Compound  Space group  Method  Density [g/cc]  Atomization energy per atom [eV atom⁻¹]
Cs₂S₂O₇  Cm  r2SCAN  3.01  4.25